DFT results

compound; system; functional; remark; activation barrier from the separately adsorbed reactants [eV]
reaction RuCl2(CO)3* + AlCl3* → RuCl(CO)3* + AlCl4* on the Al/Ru-terminated RuAl(110) surface; -; optB88-vdW//rev-vdW-DF2; "the same calculation in rev-vdW-DF2 missed its lab check; a much lower path may exist"; 1.44
the reaction Rh(EtCp)(chd)* + H* → Rh(chd)* + EtCpH* on Rh(211) precovered with 11.2 H per nm²; 1.78 nm² cell, EtCpH: 1-ethylcyclopentadiene, chd: 1,3-cyclohexadiene; r2SCAN+rVV10//rev-vdW-DF2; "the same calculation in rev-vdW-DF2 missed its lab check on clean surfaces' barriers; an earlier saddle may be higher; the slab's lower magnetic state isn't used"; 0.81
reaction TiI4* + SiI3* → TiI3* + SiI4* on the Si/Ti-terminated Ti5Si3(0001) surface; -; optB88-vdW//rev-vdW-DF2; "the same calculation in rev-vdW-DF2 missed its lab check; the program warned about an electronic state; the barrier may be far too high, as the path may not begin at the reactant's lowest pose"; 3.10
the reaction Ni(tmeda)Cl2* + AlI3* → Ni(tmeda)Cl* + AlClI3* on Al-terminated Ni2Al3(10-11); tmeda: tetramethylethylenediamine; rev-vdW-DF2; "this method missed its lab check; further bonds break past the saddle"; 0.30
reaction Ru(C2H5)Cp(CO)2* + O* → Ru(C2H5)(CO)2* + cyclo[CH(O)CHCHCHCH]* on Ru(0001) precovered with 5.0 O per nm²; supercell area of 1.59 nm²; optB88-vdW//rev-vdW-DF2; "the same calculation in rev-vdW-DF2 missed its lab check on clean surfaces' barriers; the barrier may be too high, as the path starts above the reactants' lowest state; only an estimate, as no saddle converged"; 1.90
reaction HI* + O* → OH* + I* on Si-terminated Mo5Si3(110); -; rev-vdW-DF2; this method missed its lab check; 0.25
reaction Zr(CH3O)(MeCp)2(CH3)* + H* → Zr(CH3O)(MeCp)(CH3)* + MeCpH* on Al-terminated D023-ZrAl3(110); MeCpH: 1-methylcyclopentadiene; optB88-vdW//rev-vdW-DF2; "the same calculation in rev-vdW-DF2 missed its lab check; the path may rise further; only an estimate, as no saddle converged"; 1.61
*Hf(NH2)Br + *H → *Hf(NH2) + *HBr on the mixed Hf/N-terminated HfN(100) surface; -; r2SCAN+rVV10//rev-vdW-DF2; "the same calculation in rev-vdW-DF2 missed its lab check; freeing the products takes more than this barrier; the path's real top is probably higher; probably too high; only an estimate, as no saddle converged; a reactant or product has no intact minimum"; 3.75
Langmuir–Hinshelwood step cyclo[CCHCH2CHCCHCH2CH](a) + O(a) → cyclo[CCCH2CHCCHCH2CH](a) + OH(a) over Pt(111); -; RPBE//rev-vdW-DF2; -; 1.51
reaction TiCpCl3* + H* → TiCpCl2* + HCl* on Al-terminated γ-TiAl(110) precovered with 6.6 H per nm²; supercell area of 1.37 nm²; RPBE//rev-vdW-DF2; "the layer rearranges into a lower form than its reference; the layer has a lower arrangement that the search missed; the path's real top is probably higher; only an estimate, as no saddle converged"; 1.56
the reaction Mo(CH2CHCH2)Cp(CO)2* + O* → Mo(CH2CCH2)Cp(CO)2* + OH* on Mo(321) precovered with 10.8 O per nm²; 1.67 nm² cell; RPBE//rev-vdW-DF2; "an adsorbed state may be short-lived; it may split as it lands; the barrier may be far too high, as the path may not begin at the reactant's lowest pose"; 4.79
Al(CH3)3Cl* + TiCl3* -> Al(CH3)2Cl* + Ti(CH3)Cl3* on Al-terminated Al3Ti (110); -; rev-vdW-DF2; "this method missed its lab check; the path's real top is probably higher; only an estimate, as no saddle converged; the top lies below the separated reactants or products"; -0.03
reaction Al(CH3)* + H* → Al* + CH4* on Al/Cu-terminated η2-CuAl(001) (axes b < c < a); -; RPBE//rev-vdW-DF2; a lower minimum lies just before the saddle; 1.44
reaction BH3* + Cl* → BH2* + HCl* on Ir(111) precovered with 7.8 Cl per nm²; supercell area of 1.03 nm²; optB88-vdW//rev-vdW-DF2; "the same calculation in rev-vdW-DF2 missed its lab check on clean surfaces' barriers; the layer rearranges into a higher form than its reference, and a lower one may exist; the search may have missed a lower arrangement of the layer; further bonds break past the saddle"; 0.94
Al(CH3)2* + CuI* → Al(CH3)2I* + Cu* on Al/Cu-terminated θ-CuAl2(101); -; rev-vdW-DF2; this method missed its lab check; 0.25
surface reaction Si3H8* + F* ⟶ SiH3SiH2SiH2* + HF* over a ZrSi2(021) slab with Si termination, in the c < a < b axis setting; -; r2SCAN+rVV10//rev-vdW-DF2; "the same calculation in rev-vdW-DF2 missed its lab check; an adsorbed state has a lower form, perhaps behind a barrier; a pose with a barely broken bond is lower; the path may rise further; a lower path, on which other bonds change too, may exist; only an estimate, as no saddle converged"; 1.05
surface reaction MoCl5* + SiCl3* → MoCl4* + SiCl4* on the mixed Mo/Si-terminated (110) surface of tetragonal MoSi2; -; optB88-vdW//rev-vdW-DF2; the same calculation in rev-vdW-DF2 missed its lab check; 0.70
conversion of adsorbed Ni(CH2CHCH2)2 and adsorbed oxygen into adsorbed Ni(CH2CHCH2) and adsorbed CH2CHCH2O on Ni(111); -; r2SCAN+rVV10//rev-vdW-DF2; "the same calculation in rev-vdW-DF2 missed its lab check; the saddle is only one stage's, and another may be higher; DFT didn't follow the whole path"; 1.36
the reaction Si2H6* + Cl* → SiH3SiH2* + HCl* on Si-terminated tetragonal WSi2(112) precovered with 8.0 Cl per nm²; 1.24 nm² cell; rev-vdW-DF2; "this method missed its lab check on clean surfaces' barriers; the surface itself rearranges; the layer rearranges into a lower form than its reference; the layer has a lower arrangement that the search missed; the barrier may be too high, as the path starts above the reactants' lowest state; the layer rearranges into a higher form than its reference, and a lower one may exist; may include a further rebuilding of the surface"; 2.09
reaction Cu(P(CH3)3)(Cp)* + O* → Cu(P(CH3)3)* + cyclo[CH(O)CHCHCHCH]* on Cu(111); -; optB88-vdW//rev-vdW-DF2; "the same calculation in rev-vdW-DF2 missed its lab check; only an estimate, as no saddle converged; the top lies below the separated reactants or products"; 0.39